formula	symmetry	system	functional	remark	result
dissociation of adsorbed CH3CH2OH into adsorbed CH2CH2OH and H on CO-precovered Mo(110) (10.7 CO per nm²)	-	supercell area of 1.12 nm²	rev-vdW-DF2	not checked against measurements	reaction energy with each species adsorbed separately 0.20 eV
hydroxylated α-Al2O3(0001) with a bridging OH density of 15.3 nm⁻²	-	band of the antisymmetric Si-C stretch of CH3 bonded to Si (mixed with the Al-O stretch of OH bonded to two Al; rock of CH3 bonded to Si; 2 modes per cell) at the reacting site before the step O-SiMe3* + TiCl4 → O-TiCl3* + SiMe3Cl (earlier: SiMe3(NMe2) binds at O-H and loses NMe2 as HNMe2), 1.4 nm² surface cell	PBEsol	such values missed their lab check in r2SCAN+rVV10	harmonic band position averaged over modes with intensities as weights 644 1/cm
decomposition of surface-bound SiH3Cl to surface-bound SiH3 and Cl on Si-terminated Mo3Si(110) bearing an Cl precoverage of 8.9 per nm²	-	supercell area of 1.35 nm²	r2SCAN+rVV10//rev-vdW-DF2	the same calculation in rev-vdW-DF2 missed its lab check on clean surfaces' barriers; the saddle has no imaginary mode on a rigid slab; the layer rearranges into a higher form than its reference, and a lower one may exist; DFT didn't follow the whole path; it binds differently on the clean surface	TS energy shift, covered minus clean surface, gas-referenced 3.95 eV
monoclinic ZrO2	P21/c	Y on Zr's site, net spin 1 μB at charge 0 and 0 μB at charge -1	HISS	the same atoms are lower as another defect; the host itself traps this carrier about as well; this method missed its lab check	E(0/-) - E_VBM 1.05 eV; E_CBM - E(0/-) 5.08 eV
(111)-oriented silicon with hydrogen surface termination outside the reaction site	-	band of the scissor of SiH2 bonded to two Si (one mode per cell) at the reacting site after the step Si2H6(g) → Si2H5* + H* (at two neighbouring top atoms (bare Si and bare Si)), 1.2 nm² surface cell	r2SCAN+rVV10	not checked against measurements; the product may have lower forms	per-cell infrared absorption intensity for light polarized normal to the surface 6.9 km/mol
SiH4/C6H6-covered tetragonal MoSi2(112) (Si-terminated, 1.8 C6H6/nm²)	-	supercell area of 1.65 nm²	rev-vdW-DF2	this method missed its lab check on clean surfaces	surface binding energy of the adsorbate, Eb (negative if bound) -0.31 eV
a Si dangling bond (backed by three C) with N in place of the Si near the interface of nitrided SiO2 on the polar faces of 4H-SiC	-	0.7 Å into the 4H-SiC from interface 1, the Si face, (0001), of 4H-SiC against nitrided SiO2	r2SCAN	one site in one model; the same calculation in HSE06 missed its lab check	(+1/0) charge transition level above the VBM of 4H-SiC 0.54 eV; (0/-1) charge transition level above the VBM of 4H-SiC 2.55 eV
a-In-Ga-O (cation ratio In:Ga = 1:1)	-	In atom (neighbours O at 2.04, 2.12, 2.22 and 2.24 Å; H at 1.81 Å; nearest metal In at 3.24 Å; 1.81 Å from the defect) at interstitial H (charge -1; as H on metal; nearest metals In at 1.8 Å, In at 2.2 Å, In at 2.5 Å, Ga at 3.0 Å and Ga at 3.2 Å)	r2SCAN ΔSCF	not checked against measurements; a learned potential made the glass; usually not the lowest form at this charge; without the cell's charged background, about 0.2 eV higher per unit of positive charge	In 3d binding energy relative to the average for indium in the defect-free film -0.36 eV
WSi2	I4/mmm	Be diffusion via vacancies, occupying the Si lattice site, associated with a missing Si atom	optB86b-vdW on r2SCAN geometries	the same calculation in r2SCAN missed its lab check; may not be converged with the cell's size	Ea for diffusion at constant cv 0.99 eV
single chromium atom on the (111) face of rhodium	-	-	r2SCAN+rVV10	this method missed its lab check on metal adatoms; functionals disagree on its spin; the slab's magnetism may be an artefact	adsorption energy relative to the free atom (negative = bound) -3.236 eV
RhAl	Pm-3m	Sn on Rh's site	optB86b-vdW on r2SCAN geometries	not checked against measurements; may not be converged with the cell's size	dissolution energy of Sn with elemental bulk Sn and Rh as reference states 4.84 eV
wurtzite AlN	P6_3mc	(B_Al–N_i) defect complex, charge +1, Cs symmetry, atom: the defect's N, with 1 N, 1 B and 1 Al as neighbours	r2SCAN	the ground state's spin is unsure	highest single-atom vibrational wavenumber with all other atoms frozen 1088 1/cm; Einstein wavenumber along the intermediate principal axis (all other atoms fixed) 524 1/cm; lowest principal Einstein frequency of the atom with the rest of the lattice held fixed 362 1/cm
hydroxylated anatase TiO2(001), with 4.7 terminal OH per nm²	-	reaction OH* + H2S → SH* + H2O (surface group's replacement), 1.28 nm² cell	transition-state theory on rev-vdW-DF2//r2SCAN+rVV10	not checked against measurements; the products lie above the transition state	log10 of the reaction rate per free site in s⁻¹ from the gas at 1 Torr and 100 °C -3.5; log10 of the reaction rate per free site in s⁻¹ from the gas at 1 Torr and 200 °C -2.3; log10 of the reaction rate per free site in s⁻¹ from the gas at 1 Torr and 300 °C -1.5; log10 of the reaction rate per free site in s⁻¹ from the gas at 1 Torr and 400 °C -0.9; log10(k/s⁻¹) from the adsorbed state at 100 °C 1.5; log10(k/s⁻¹) from the adsorbed state at 200 °C 3.8
InGaZnO4	P2/m	(O_i–O_i) defect complex, ordered-cation model, N↑ − N↓ equivalent to 1 μB at q = +1 and 0 μB at q = 0	r2SCAN	one charge is never the lowest (negative U); the pair isn't bound at some charges; one vibration describes it poorly; one charge would lose its carrier to a band; such values missed their lab check	effective phonon energy ħΩ in charge state +1, along the +1/0 configuration coordinate 21 meV; S (q = 0, from the q = +1 geometry) 33; effective phonon energy ħΩ in charge state 0, along the +1/0 configuration coordinate 32 meV; free-to-bound emission linewidth at 0 K (electron capture in charge state +1) 0.38 eV
Ru(EtCp)2 adsorbed on bare wurtzite ZnO(10-10)	-	molecular adsorption, coverage 0.54 nm⁻²	RPBE-D3//r2SCAN+rVV10	not checked against measurements	adsorption energy, negative when adsorption is favourable -1.64 eV
reactant adduct in the vapor-phase protolysis step BBr3 + CH3C(O)OH → BBr2OC(CH3)(O) + HBr	-	spin-zero state	r2SCAN-D4//ωB97X-D3(BJ)	not checked against measurements	relative enthalpy at 298 K (vs. separated reactants) -64.6 kJ mol⁻¹